Calculated properties

[r²SCAN] NaNpO3 (Cc, monoclinic): Np–O nearest-neighbor distance = 2.01 Å, Na–O nearest-neighbor distance = 2.35 Å
[HSE] MnInPaO6 (P312, trigonal): calculated bandgap = 3.51 eV
[r²SCAN] Zr4NiBi2 (I4/mcm, tetragonal): closest Ni–Ni contact distance = 2.57 Å, Zr–Ni nearest-neighbor distance = 2.74 Å, Zr–Bi nearest-neighbor distance = 3.08 Å
[r²SCAN] Nb5Pt4Au (P4/mmm, tetragonal) (remark: metallic, and in good metals electrons carry most of the heat): bulk modulus divided by modulus of rigidity = 2.12, longitudinal acoustic velocity = 5.12 km s⁻¹, shear wave velocity = 2.76 km s⁻¹, Debye velocity = 3.08 km s⁻¹, Debye temperature θD = 361 K, minimal lattice thermal conductivity (k_min) = 0.92 W m⁻¹ K⁻¹